Computed values

At the MACE-MPA-0 (machine-learned potential) level, Ru3PtAl4 (Pmmm) shows a bulk modulus B of 213 GPa.
At the DFT (PBEsol) level, Na2S5 (disodium pentasulfide) (C2/m) shows a lowest optical-branch frequency at the BZ center (negative for an imaginary mode) of -76.17 cm⁻¹.
According to hybrid DFT (HSE06), RbK3Zn2Se4 (Cm) has a highest phonon frequency at q = 0 for the cell used in the calculation of 219.6 cm⁻¹ and an excess enthalpy over a mechanical mixture of Ibam K2ZnSe2 and Ibam Rb2ZnSe2 of 2.660 meV per atom.
At the GFN1-xTB (tight binding) level, SiC (P42/mnm) (-1% uniaxial strain along [100]) shows a strain energy E_s of 1.117 meV per atom and a σ (uniaxial, tension positive) of -3.005 GPa.
According to DFT (PBEsol), HfMg3Sc4 (P4/mmm) has an elastic stiffness constant C33 of 70.53 GPa, an elastic stiffness constant C44 of 55.23 GPa, a ν_H of 0.259, a polycrystalline longitudinal sound velocity of 5.007 km/s, a shear sound speed (polycrystalline) of 2.857 km/s and a Debye temperature (elastic) of 334.0 K.
According to DFT (r2SCAN), ordered Cs0.5K0.5GeF3 (Pm) has a mean atomic volume of 20.3 Å^3/atom.
According to PET-MAD-S 1.6 (machine-learned potential), Ga3AlNP3 (Pmm2) has a Debye temperature (elastic) of 495.1 K.
At the HISS level, AsGa5N4 (Imm2) (remark: doubtful) shows a computed E_g^dir of 0.390 eV.
According to DFT (r2SCAN), AgBaGaZn2 (Imm2) (at 1 GPa) has a longest Ag–X distance (X = first-shell neighbor) of 2.655 Å and a volume strain ε_V of -1.831 %.
At the DFT-LDA level, Ti8CN (Fm-3m) (remark: doubtful: it includes the strain energy of another functional's geometry) shows an excess enthalpy over a mechanical mixture of Pm-3m Ti4N and Pm-3m Ti4C of -4.471 meV per atom.
According to TM, Pd7Ir (Fm-3m) has a computed electronic band gap of 0.00 eV.
At the DD-r²SCANH level, Cl6GaIn2Rb (R3) shows a computed electronic band gap of 4.96 eV.
According to rVV10, BeFH (I212121) (biaxially strained by -2% in the (100) plane) has a mean atomic volume of 9.9 Å^3/atom.
At the LMBJ level, InS3Si (C2/m) shows a directionally averaged hole effective mass (harmonic mean) of 1.387 mₑ.
According to PET-MAD-S 1.6 (machine-learned potential), ordered TaSi0.75Ge0.25 (C2/m) has a mean atomic volume of 16.2 Å^3/atom.
At the PBEsol+DMFT level, AlMnSn (I4mm) shows a largest screened d-shell local moment in the paramagnetic phase of 0.507 Bohr magnetons and a maximum equal-time d-shell moment of 1.957 Bohr magnetons.
According to hybrid DFT (HSE06), Al2N6Sc3Y (P2/m) has a formation energy of -1.58 eV atom⁻¹.
At the hybrid DFT (HSE06) level, NiRhAl2 (P4/mmm) shows an elastic stiffness constant C44 of 118.2 GPa.
According to WC, CoMgMnNi (F-43m) has a mean atomic volume of 12.1 Å^3/atom.
At the rVV10 level, SiSe2 (P-3m1) shows a lowest optical-branch frequency at the BZ center (negative for an imaginary mode) of 121.3 cm⁻¹.
At the hybrid DFT (HSE06) level, FePPt (P4/nmm) shows a formation energy of -0.07 eV atom⁻¹.
At the SevenNet-l3i5+D3(BJ) (machine-learned potential) level, SrHfSi2O7 (Cmcm) shows a lowest optical-branch frequency at the BZ center (negative for an imaginary mode) of 57.70 cm⁻¹.
At the hybrid DFT (HSE06) level, CdMgS3Zn (P3m1) (biaxially strained by -3.6% in the (0001) plane) shows a computed electronic band gap of 2.63 eV.
According to DFT-LDA, B3P2Sb (Imm2) has a computed electronic band gap of 0.56 eV.